Simulation summary

- loss of one H atom from adsorbed CH3CH2CH to the Ru(10-11) surface, leaving CH3CH2C* and H*: harmonic transition-state theory on RPBE//rev-vdW-DF2 log10 of the forward rate coefficient in s⁻¹ at 200 °C 10.9, log10 of the forward rate coefficient in s⁻¹ at 300 °C 11.3, log10 of the forward rate coefficient in s⁻¹ at 400 °C 11.6, 300 °C reverse rate constant per site at unit coverages, log10(k/s⁻¹) 4.2
- amorphous gallium zinc oxide (5:1 Ga:Zn) with one O replaced by N, O site originally coordinated by three Ga at 1.79, 1.88 and 1.91 Å, Fermi level at the CBM, relative to ½N2 and ½O2: DD-PBE0 (remark: a learned potential made the glass; not checked against measurements, and a related check on crystals missed; a single hole may be bound too weakly; one site in one model) E_f (q = 0) 4.66 eV
- P42/nmc tetragonal HfO2, Fe on 6.25% of cation sites, compensating O vacancies on 1.56% of O sites, zero stress, one Hf30Fe2O63 special quasirandom structure (SQS): DFT (LDA) (remark: not checked against measurements; the tetragonal cell is distorted, and is tetragonal only on average) short lattice constant of the pseudocubic cell 5.011 Å, middle pseudocubic lattice parameter 5.029 Å, longest pseudocubic lattice constant 5.107 Å
- aqueous cleavage of the Si-Si bond of SiH(OH)-SiH2 in the ring SiH(OH)(SiH2)3 (a cluster model of amorphous silicon) by HF, 3 added explicit waters, c(etchant) = 1 mol/L, along the associative path: DLPNO-CCSD(T)/CBS//B3LYP-D4 plus ωB97M-V/SMD solvation (remark: this method missed its lab check) activation free energy at 25 °C (largest rise from the reactants or any earlier minimum) 64.3 kJ/mol, log10 k (Eyring, per bond, k in s⁻¹, 25 °C, 1 M etchant) 1.5
- decomposition of adsorbed Al(N(CH3)2)3Cl to adsorbed Al(N(CH3)2)3 and adsorbed Cl on Al3Sc(111) terminated by both Al and Sc: harmonic transition-state theory on rev-vdW-DF2 (remark: this method missed its lab check on barriers) log10 of the forward rate coefficient in s⁻¹ at 200 °C 7.9, log10 of the forward rate coefficient in s⁻¹ at 300 °C 9.1, log10 of the forward rate coefficient in s⁻¹ at 400 °C 9.9, 300 °C reverse rate constant per site at unit coverages, log10(k/s⁻¹) 5.8
- dimerized Si(100)-(2×1) with one terminal Si-F bond per dimer atom, etch step (*O)2(*SiF)SiF + HF(g) → (*O)(*SiF)SiF2 + *OH (HF breaking the Si-O back bond; O inserted in two of its back bonds), simulation box with 1.18 nm² in-plane area: r²SCAN+rVV10 ZPE correction to the activation energy from the adsorbed state -0.07 eV, transition-state ZPVE relative to that of the separated reactants -0.01 eV, ΔZPE for reactant adsorption 0.06 eV, ΔZPE of reaction, from isolated reactants to product 0.10 eV
- pair of neutral Mg and Sb atoms in vacuum, lowest-energy electronic solution found, vs. two non-interacting atoms: scalar-relativistic CCSD(T) (remark: not checked against measurements) pair interaction energy at an interatomic distance of 2 Å 2.433 eV, pair interaction energy at an interatomic distance of 2.2 Å 0.753 eV, pair interaction energy at an interatomic distance of 2.6 Å -0.150 eV
- outward H diffusion at Cu(111), the most weakly bound atom of an adsorbed layer of 9.9 H atoms/nm² (5 per cell), with the others left on the surface, from its most stable site 2.15 to 4.3 Å deep to that up to 2.15 Å deep, no tunneling: RPBE + harmonic transition-state theory on rescaled rev-vdW-DF2 geometries and vibrations (remark: not checked against measurements) log10 k (k in s⁻¹) at 200 °C 9.3, log10 k (k in s⁻¹) at 300 °C 9.9, log10 k (k in s⁻¹) at 400 °C 10.4